Calculated properties

At the r2SCAN meta-GGA level, ZnCdP4 (Pc) shows a minimum first-shell coordination distance d_min of Zn of 2.381 Å and a maximum first-shell Zn–neighbour separation r_max of 2.443 Å. At the r2SCAN meta-GGA level, α-Zn₂V₂O₇ shows a minimum first-shell coordination distance d_min of Zn of 1.942 Å and a maximum first-shell Zn–neighbour separation r_max of 2.086 Å.